DFT results

Task: estimate the r²SCAN+rVV10 result for rutile TiO2 with 1 Ga for Ti and 1 V for Ti in 16 formula units (lowest arrangement found, stress-free, space group Cm) (remark: not checked against measurements).
Answer: O contribution to the valence band maximum 0.98, V-projected weight of the conduction band edge 0.64, Ti-projected weight of the conduction band edge 0.19 and O-projected weight of the conduction band edge 0.15

Task: estimate the r²SCAN+rVV10 result for perovskite SrHfO3 with 2 Sn for Hf in 8 formula units (one quasi-random cell, stress-free, space group P21/m) (remark: not checked against measurements).
Answer: O contribution to the valence band maximum 0.95, O-projected weight of the conduction band edge 0.37, Sn-projected weight of the conduction band edge 0.32, Hf-projected weight of the conduction band edge 0.27 and Sr-projected weight of the conduction band edge 0.05

Task: estimate the r²SCAN+rVV10 result for the 8-formula-unit perovskite CaTiO3 cell containing 1 Bi and 1 Na in place of Ca atoms (lowest in energy of the configurations tested, no applied stress, space group Pm) (remark: not checked against measurements).
Answer: O contribution to the valence band maximum 0.79, Bi contribution to the valence band maximum 0.16 and Ti-projected weight of the conduction band edge 0.94

Q: What does r²SCAN+rVV10 give for the Ca5Ti4O13 member of the Ruddlesden-Popper homologous series (stress-free, space group Cmc21) (remark: not checked against measurements)?
A: The O contribution to the valence band maximum is 0.95 and the Ti-projected weight of the conduction band edge is 0.94.

Task: estimate the r²SCAN+rVV10 result for perovskite SrZrO3 with 1 Bi for Sr and 1 K for Sr in 8 formula units (lowest arrangement found, stress-free, space group P1) (remark: not checked against measurements; functionals give different space groups).
Answer: O contribution to the valence band maximum 0.88, Bi contribution to the valence band maximum 0.08, Zr-projected weight of the conduction band edge 0.84, Sr-projected weight of the conduction band edge 0.08 and O-projected weight of the conduction band edge 0.06

Q: What does r²SCAN+rVV10 give for the 8-formula-unit SrHfO3 perovskite supercell with 6 Sn substituted for Hf (single SQS, zero stress, space group P-1) (remark: not checked against measurements)?
A: The O contribution to the valence band maximum is 0.95, the O-projected weight of the conduction band edge is 0.43, the Sn-projected weight of the conduction band edge is 0.40, the Hf-projected weight of the conduction band edge is 0.12 and the Sr-projected weight of the conduction band edge is 0.05.

Task: estimate the r²SCAN+rVV10 result for perovskite BaZrO3 with 1 Al for Zr and 1 Nb for Zr in 8 formula units (lowest arrangement found, stress-free, space group Pm-3m) (remark: not checked against measurements).
Answer: O contribution to the valence band maximum 0.98, Nb-projected weight of the conduction band edge 0.48, Zr-projected weight of the conduction band edge 0.41 and O-projected weight of the conduction band edge 0.08

Q: What does r²SCAN+rVV10 give for rutile TiO2 with 1 Ga for Ti and 1 Cl for O in 16 formula units (lowest arrangement found, stress-free, space group Cm) (remark: not checked against measurements; the rutile cell can't hold a distortion that may lower it)?
A: The O contribution to the valence band maximum is 0.94, the Ti-projected weight of the conduction band edge is 0.94 and the O-projected weight of the conduction band edge is 0.05.